Q: What does GGA-PBEsol give for rhombohedral Ti5C2N3 (No. 166) ((0001) plane strained biaxially by +2%)?
A: The a is 3.058 Å, the cell length c is 36.34 Å, the mass per unit volume is 5.170 g/cm3, the average distance from each atom to its closest neighbor is 2.128 Å, the shortest bond length from Ti to its first coordination sphere is 2.122 Å and the largest Ti–ligand distance in the first coordination shell is 2.166 Å.

Task: estimate the GGA-PBE result for hexagonal sodium osmium selenide (Na2OsSe4) (No. 189).
Answer: E_form -0.3 eV atom⁻¹

Task: estimate the GGA-PBEsol result for tetragonal lanthanum manganese aluminum oxide (La2MnAlO6) (No. 123).
Answer: net magnetic moment μ 0.3 μ_B/atom

Q: What does GGA-PBEsol give for tetragonal barium lead titanium oxide (BaPbTi2O6) (No. 123)?
A: The calculated energy band gap is 1.9 eV.

Q: What does vdW-DF give for tetragonal zirconium niobium carbide (ZrNbC2) (No. 123)?
A: The volume per atom is 12 Å3/atom.

Q: What does r²SCAN give for AlGaAs2 (P-4m2) (+1.6% biaxial strain in the (001) plane, other dimensions held)?
A: The calculated lowest direct bandgap is 1.380 eV.

Task: estimate the PBE0 result for GeIn3SbSe7 (P3m1).
Answer: calculated energy band gap 1.2 eV

Task: estimate the r2SCAN+rVV10 result for Pt3PdGeSi3 (Pm) (on the lattice of Pt3NiGeSi3).
Answer: calculated energy band gap 0.0 eV